Simulation summary

NiAuPb2 in P-3m1, -3.6% biaxial strain in the (10-10) plane, other dimensions held
functional: PBEsol
density of states within about 0.2 eV of the Fermi energy: 0.515 states/eV per atom
average vF: 7.399 10⁵ m/s
energy relative to the unstrained structure: 38.98 meV per atom
average in-plane normal stress (+ tensile, − compressive): -8.880 GPa

CoPd3Si8 in Pm-3m
functional: SevenNet-0 (machine-learned potential)
minimum optical phonon frequency ω_min at the Γ point (imaginary modes negative): 10.73 cm⁻¹

HfTi3Ga2N2 in P3m1, on the lattice of HfV3Ga2N2
functional: r²SCAN
electrical resistivity at 300 K: 19.5 μΩ-cm

CaO2 in Pna2_1, under biaxial strain of -3% in the (001) plane, other dimensions fixed
functional: vdW-DF-cx
calculated minimum vertical band gap: 3.569 eV

Ga5P3As2 in Imm2
functional: r²SCAN
ρ_calc: 4.636 g/cm^3
average nearest-neighbor distance ⟨dNN⟩: 2.378 angstrom
length of lattice vector a: 3.915 angstrom
b lattice parameter: 19.56 angstrom
lattice parameter c: 5.532 angstrom
mean distance d_avg of the 4 nearest atoms from the Ga site: 2.397 angstrom

In3Ga2Sb5 in I-4m2
functional: PET-OMAD-S (machine-learned potential)
ΔHf: -0.08 eV/atom

CsTlIn2I4 in P2/m, +0.5% uniaxial strain along [010]
functional: PBEsol
energy relative to the unstrained structure: 0.028 meV per atom
uniaxial stress (+ tensile, − compressive): 0.041 GPa

MgAu2Al in P4/mmm
functional: LAK
remark: doubtful: it includes the strain energy of another functional's geometry
ΔHf: -0.36 eV/atom

Cd2ZnTe3 in P3m1, (0001) biaxial strain, ε = +0.5%
functional: Stillinger-Weber (force field)
remark: without LO-TO splitting
top zone-centre optical mode: 261 cm⁻¹

Mg4Au2In in R-3m
functional: HSE06
calculated bandgap energy: 0.00 eV

In3GaP2As2 in Amm2, +2.25% shear strain between [100] and [010]
functional: PBEsol
energy relative to the unstrained structure: 0.848 meV per atom
shear stress: 0.472 GPa

K2AuCuTe2 in P-6m2
functional: vdW-DF
remark: doubtful: it includes the strain energy of another functional's geometry
ΔHf: -0.65 eV/atom

CaGeF6 in Fm-3m
functional: LDA
ΔHf: -3.25 eV/atom

Zr2N in R-3m
functional: LDA
ΔHf: -1.49 eV/atom

BaPt2Li4 in I4/mmm, in the BaPt2Au4 lattice
functional: SCAN
density of states within about 0.2 eV of the Fermi energy: 0.588 states/eV per atom

ZrPd2Cd in Fm-3m
functional: sX-LDA
calculated bandgap energy: 0.00 eV